Measurements on unstrained LuVO3 (distorted perovskite, Pnma) find an ordered moment of 1.18 μB (for V, 4.2 K, neutron diffraction). SCAN predicts that LuVO₃ (space group No. 221) (on the lattice of PrVO3) (remark: doubtful) has a degree of spin polarisation around EF of 98.71 % and a maximum local spin moment of 1.733 μB.